Computed values

DFT-PBEsol run on cubic Cd₃GeN (No. 221) finished: calculated electronic band gap = 0.00 eV
PBEsol+D3 run on trigonal HgB₂C₈N₈ (No. 164), +3% biaxial strain in the (0001) plane, other dimensions held finished: calculated electronic band gap = 4.70 eV
DFT (r2SCAN) run on Ga9NAs8 (P31m) finished: calculated electronic band gap = 0.00 eV
r2SCAN+rVV10 run on monoclinic ordered Hf₀.₅Zr₀.₅SeTe (No. 12), -2.4% biaxial strain in the (100) plane, other dimensions held finished: calculated electronic band gap = 0.00 eV
hybrid DFT (HSE06) run on triclinic ordered RbSbS₀.₅TeSe₀.₅ (No. 1) finished: calculated electronic band gap = 1.88 eV
hybrid DFT (HSE06) run on orthorhombic Ba₄Ag₃AuAs₂P₂ (No. 44) finished: calculated electronic band gap = 0.39 eV
r2SCAN+D3(BJ) run on monoclinic ordered In₀.₅Ga₀.₅S₀.₇₅Se₀.₂₅ (No. 8), +2% biaxial strain in the (100) plane finished: calculated electronic band gap = 0.99 eV
v2-sregTM run on rhombohedral InGaZnO₄ (No. 160), -2% uniaxial strain along [0001] finished: calculated electronic band gap = 1.40 eV; vs measured: unstrained InGaZnO4 (phase not stated): band gap 3.4 eV
vdW-DF3-opt1 run on monoclinic Ir₂SeSF₂ (No. 6) finished: calculated electronic band gap = 1.08 eV
DFT (r2SCAN) run on rhombohedral YMn₂Cu (No. 160) finished: calculated electronic band gap = 0.00 eV
optB86b-vdW run on TiIr7 (Fm-3m) finished: calculated electronic band gap = 0.00 eV
hybrid DFT (HSE06) run on tetragonal CoGa₂Se₄ (No. 121) finished: calculated electronic band gap = 2.31 eV
optB86b-vdW run on orthorhombic ordered KTa₀.₅Nb₀.₅O₃ (No. 44), -1% biaxial strain in the (010) plane (remark: doubtful: the cell's symmetry or starting geometry may have kept it from a lower structure) finished: calculated electronic band gap = 1.83 eV; vs measured: unstrained KTa0.5Nb0.5O3 (alloy): band gap 3.6 eV
HISS+SOC run on Mo2RhNi (I4/mmm) finished: calculated electronic band gap = 0.00 eV
HSE12 run on cubic Ba₄PoTe₃ (No. 221) finished: calculated electronic band gap = 2.48 eV
hybrid DFT (HSE06) run on rhombohedral Na₂MoBr₆ (No. 148) (remark: doubtful) finished: calculated electronic band gap = 1.13 eV